When Ga2 La1 Sc2(100) surface (I4/mmm, No. 139) (t_film = 8.8 Å) is calculated with r2SCAN+SOC, the work function is 3.11 eV.
When Ru3 Ta1 (P6_3/mmc, No. 194) is calculated with HSE06, the density of states within about 0.4 eV of the Fermi level is 0.794 states/eV per atom.
When the (11-20) surface of SrCaNiZn (R3m) (4.2 Å film) is calculated with PBEsol, the work function is 2.73 eV.
When the neutral point defect V_Al in Al3 Cr1 O8 Zn2 (R-3m, No. 166) (28 atoms/cell) is calculated with r2SCAN+rVV10, the theoretical widest gap near the Fermi level is 0.967 eV and the theoretical gap between filled and empty levels is 0.000 eV.
We ran BLYP on Co1 Fe1 Hf1 Si2(100) surface (I-4m2, No. 119) (t_film = 7.5 Å) and found that its work function is 3.99 eV.
We ran r²SCAN on a thin film exposing the (110) face of Y1 Zn2 Zr1 (~7 Å thick, indexed on the ordered crystal's axes) and found that its density of states within about 0.2 eV of the Fermi level is 1.043 states/eV per atom.
We ran HISS on Ga1 In4 Pt1 (P4/mmm, No. 123) and found that its theoretical band gap is 0.00 eV.
When Fe6 Nb7 (R-3m, No. 166) is calculated with PBEsol+DMFT, the largest lasting moment of a d shell in the paramagnet is 0.955 μB, the largest instantaneous moment of a d shell is 2.031 μB and the mass enhancement of the quasiparticles is 1.966.
When a neutral Mo vacancy in NaMo6Se8 (R-3) (30-atom cell) is calculated with r²SCAN, the mean outward shift of the defect site's first shell of neighbours is -0.036 Å and the largest shift of a host atom is 0.432 Å.
We ran HSE06 on Au1 La2 Rh2(100) surface (P4/mbm, No. 127) (t_film = 11.1 Å) (remark: doubtful: it includes the strain energy of another functional's geometry) and found that its surface energy is 1.06 J/m2.
When Mo1 Ta3(100) surface (Pmma, No. 51) (t_film = 9.2 Å) is calculated with r²SCAN, the work function is 4.78 eV.
We ran r²SCAN on Bi1 In1 Sn1 (F-43m, No. 216) and found that its lattice constant a is 7.395 Å, its density is 7.267 g/cm³, its mean distance to the nearest neighbour is 3.202 Å and its shortest distance between two atoms is 3.202 Å.
When the point defect Ir_Pt in Pt2 Yb1 (Fd-3m, No. 227) (sublattice concentration 1/16) is calculated with HSE06 (remark: doubtful), the density of states within about 0.4 eV of the Fermi level is 0.524 states/eV per atom.
We ran EAM (force field) on Cu3 Ni8 (C2/m, No. 12) and found that its volume is 11.1 Å³/atom.
When a neutral Hg-on-Cd antisite in CdHgTe2 (P21/c) (32-atom cell) is calculated with HSE06+D3(BJ), the theoretical widest gap near the Fermi level is 1.271 eV and the theoretical gap between filled and empty levels is 1.271 eV.
When ordered Cs0.5K0.5C(010) surface (Pnma, No. 62) (t_film = 11.7 Å) is calculated with SG4, the ionization energy is 3.17 eV.
We ran rVV10 on the point defect Ag_Zr in ordered Zr0.5Ti0.5Te2 (P2/m, No. 10) (sublattice concentration 1/4) and found that its lattice constant a is 6.590 Å, its lattice constant b is 3.903 Å, its lattice constant c is 6.893 Å, its mean distance from the doped site to its 6 nearest neighbours is 2.952 Å and its change in volume per atom is -0.531 %.
We ran PBEsol on As2 In5 N2 P1(100) surface (Imm2, No. 44) (t_film = 5.9 Å) and found that its surface energy is 0.69 J/m2.
When Rh3Pt (I4/mmm) is calculated with HISS, the density of states within about 0.2 eV of the Fermi level is 0.901 states/eV per atom and the mean Fermi velocity is 5.643 10⁵ m/s.
When Ag2 La4 O1(001) surface (I4/mmm, No. 139) (t_film = 15.1 Å) is calculated with HSE06, the density of states within about 0.2 eV of the Fermi level is 0.613 states/eV per atom.
We ran LDA on As2 Sb1 Sn1 (R3m, No. 160) and found that its density of states within about 0.4 eV of the Fermi level is 0.386 states/eV per atom.
We ran PET-OMat-S (machine-learned potential) on C2 N2 Ti5 V3 (Cm, No. 8) and found that its shear modulus (Hill average) is 124.2 GPa, its Young's modulus (Hill average) is 310.4 GPa, its Poisson's ratio (Hill average) is 0.249, its longitudinal speed of sound in a polycrystal is 8.546 km/s, its transverse speed of sound in a polycrystal is 4.941 km/s and its elastic Debye temperature is 711.7 K.
We ran r²SCAN on the point defect Sn_As in As2 Ba1 Mg2 O8 (R-3, No. 148) (sublattice concentration 1/8) and found that its net spin moment of the cell is 1 μB and its largest spin moment on one atom is 0.607 μB.
When Bi1 Pd7 Te2(100) surface (I4/mmm, No. 139) (t_film = 4.3 Å) is calculated with r²SCAN, the mean distance to the nearest neighbour is 2.614 Å, the distance between the film's outermost nuclei is 2.743 Å and the shortest distance between two atoms is 2.521 Å.